Computed values

With PBE0@PBE, we obtain for trigonal AlGaN₂ in P3m1 a calculated maximum gap around the Fermi energy of 4.658 eV and a calculated highest occupied to lowest unoccupied eigenvalue gap of 4.658 eV.

Calculations on orthorhombic GeSi₂(010) in Imm2 (17.7 Å layer with hydrogen surface passivation) with r2SCAN yield an E_vac − E_VBM of 4.68 eV.

Calculations on orthorhombic CuRhF₈ in Imm2 with LDA yield a softest optical mode frequency at q = 0 (negative if unstable) of 28.01 cm^-1.

With PBE, we obtain for cubic GaAg₂Li(110) in Fm-3m (6.6 Å slab) (remark: doubtful: it includes the strain energy of another functional's geometry) a γ_surf of 0.88 J m-2.

Calculations on an As substitutional on Sn in monoclinic SnAl₃Y₂Si in Cm (1 out of 4) with PBEsol yield a unit-cell parameter a of 10.32 Å, a lattice constant b of 4.078 Å, a c-axis length of 6.770 Å, a mean distance between the dopant and its 9 nearest neighbours of 2.857 Å and an atomic volume change ΔΩ/Ω0 of -1.777 %.

Calculations on a 2D sheet of Zn₆P₃I₂Cl with HSE06@PBE (remark: doubtful) yield a CBM depth below vacuum of 2.71 eV.

Calculations on the (110) surface of SrCaOsH6 in F-43m (5.2 Å film) with r2SCAN yield a vertical distance between the film's topmost and bottommost nuclei of 4.660 Å and a shortest nearest-neighbor distance of 1.706 Å.

Calculations on tetragonal Sn₃Si in I-42d with PBEsol yield a density of electronic states g(E) within roughly 0.4 eV on either side of the Fermi level of 0.469 states/eV per atom and a mixing energy relative to Sn and Si in the I41/amd structure of 86.88 meV/atom.

Calculations on HfZr2MoC4 in Cm with PET-OMAD-S (machine-learned potential) yield a bulk modulus of 242 GPa.

With r²SCAN+D3(BJ), we obtain for the (100) surface of BaLi2GeS4 in I-42m (6.7 Å film) an E_vac − E_VBM of 6.39 eV.

Calculations on hexagonal diamond tin(0001) (3.8 Å layer with hydrogen surface passivation) with PBE (remark: doubtful: it includes the strain energy of another functional's geometry) yield an excess energy per unit surface area vs. the bulk and free H₂ molecules of 0.345 J m-2.

With LDA, we obtain for a neutral K-on-Rb antisite in rhombohedral Sn₂RbKO₃ in R-3m (28 atoms/cell) a calculated maximum gap around the Fermi energy of 0.858 eV and a calculated highest occupied to lowest unoccupied eigenvalue gap of 0.858 eV.

With PBE+D4, we obtain for a sheet of Bi2Sb2Se3Te3 in Pm (1 layer) a ΔHf of -0.17 eV atom⁻¹.

With HSE06@PBE, we obtain for a neutral S-on-Se antisite in rhombohedral SnPbSSe in R3m (28 atoms/cell) (remark: doubtful: the step to a band edge, which was taken from another method's bands, may not hold here) a calculated highest occupied to lowest unoccupied eigenvalue gap of 0.000 eV.

Calculations on a neutral Li interstitial in willemite-II Si3N4 in I-43d (28-atom cell, N-rich) with LDA (remark: doubtful: it includes the strain energy of another functional's geometry) yield a formation energy of 3.62 eV.

With PBEsol, we obtain for orthorhombic Al₃AsSb₂(010) in Imm2 (19.1 Å slab) a γ_surf of 0.63 J m-2.